Simulation summary

Formula & Symmetry & Functional & Remark & Result \\
\hline
In1 La1 N3 Sc1 & I4mm & DFT-PBEsol & doubtful: the gap is so narrow that the bands may be inverted & electron effective mass m* 0.18 mₑ \\
ScInN2 & R3m & r²SCAN+rVV10 & - & calculated energy band gap 1.6 eV \\